Computed values

We ran r2SCAN on an In atom (bonded to 5 O; 3.41 Å from the defect) at an O vacancy (charge 0; the missing O was bonded to 1 Ga and 3 Zn; nearest metals Zn at 1.7 Å, Zn at 1.8 Å, Ga at 1.8 Å, Zn at 2.6 Å and In at 3.4 Å) in amorphous form of InGaZnO$_4$ (remark: not checked against measurements; a learned potential made the glass; with the core hole its sign may differ) and found that its initial-state indium 1s core-electron binding energy minus its mean value in the film without defects is -0.15 eV and its defect-induced initial-state shift in the In 1s binding energy of the same atom is -0.01 eV.